{"compound": "trigonal K2C6Te", "space_group": "#164", "method": "r²SCAN+rVV10", "volumetric mass density [g/cc]": 2.87, "cohesive energy [eV/atom]": 5.89, "density of states at the Fermi level [per eV per atom]": 0.319}
{"compound": "orthorhombic SiSe", "space_group": "#62", "method": "vdW-DF-cx", "volumetric mass density [g/cc]": 4.24, "formation energy with respect to competing phases [meV/atom]": 130, "density of states at the Fermi level [per eV per atom]": 0.03}
{"compound": "monoclinic Li2CoF4", "space_group": "#12", "method": "PBE+U", "volumetric mass density [g/cc]": 2.94}
{"compound": "orthorhombic IrO3", "space_group": "#63", "method": "vdW-DF3-opt2", "volumetric mass density [g/cc]": 8.30, "formation energy with respect to competing phases [meV/atom]": 170, "density of states at the Fermi level [per eV per atom]": 0.88}
{"compound": "MnP-type ZrTe", "method": "DFT (r2SCAN)", "volumetric mass density [g/cc]": 7.33, "formation energy with respect to competing phases [meV/atom]": 25, "cohesive energy [eV/atom]": 4.99, "density of states at the Fermi level [per eV per atom]": 0.37}
{"compound": "BaP2O6", "space_group": "P1", "method": "DFT (r2SCAN)", "volumetric mass density [g/cc]": 3.59, "formation energy with respect to competing phases [meV/atom]": 14, "measured": "BaP2O6 (amorphous): density 3.66 g/cm³ (melt-quenched glass)"}
{"compound": "cubic Th3PbC", "space_group": "#221", "method": "DFT-PBEsol", "volumetric mass density [g/cc]": 11.91, "density of states at the Fermi level [per eV per atom]": 0.90}
{"compound": "monoclinic CsSbO2", "space_group": "#15", "method": "r²SCAN+rVV10", "volumetric mass density [g/cc]": 5.16, "cohesive energy [eV/atom]": 4.00}
{"compound": "trigonal Li2TiP2", "space_group": "#164", "method": "DFT-PBEsol", "volumetric mass density [g/cc]": 2.74, "density of states at the Fermi level [per eV per atom]": 0.19}
{"compound": "cubic Pd3PbH", "space_group": "#221", "method": "DFT (r2SCAN)", "volumetric mass density [g/cc]": 12.51, "formation energy with respect to competing phases [meV/atom]": 25, "cohesive energy [eV/atom]": 3.73, "density of states at the Fermi level [per eV per atom]": 0.61}
{"compound": "trigonal LiBaAgSe2", "space_group": "#156", "method": "r²SCAN+rVV10", "volumetric mass density [g/cc]": 5.28, "formation energy with respect to competing phases [meV/atom]": 24, "cohesive energy [eV/atom]": 3.89}
{"compound": "rhombohedral SnBi2Po2Te2", "space_group": "#166", "method": "r²SCAN+rVV10", "volumetric mass density [g/cc]": 8.28, "formation energy with respect to competing phases [meV/atom]": -17, "cohesive energy [eV/atom]": 2.88}